Computed values

With optB86b-vdW, we obtain for WSSe bilayer in the midpoint stacking of AbA BcB and AbA CaC, layers S-W-Se (lower) and Se-W-S (upper) counted from the bottom (out-of-plane pressure of 1 GPa, stacking labeled bottom to top, anions in uppercase) (remark: not checked against measurements; sensitive to the choice of valence shells) a GSFE (enthalpy) w.r.t. AbA BcB stacking of 19.87 meV per unit cell and a vertical separation between the closest atomic planes of neighboring layers of 3.232 Å.
Calculations on a bilayer of MoSSe (S-Mo-Se from the bottom) on MoSSe (Se-Mo-S from the bottom) in AbA AbA stacking (under a vertical pressure of 4 GPa, sites lettered from the bottom, anions in capitals) with optB86b-vdW (remark: not checked against measurements; sensitive to the choice of valence shells) yield a GSFE (enthalpy) w.r.t. AbA BcB stacking of 211.33 meV per unit cell and a vertical separation between the closest atomic planes of neighboring layers of 3.265 Å.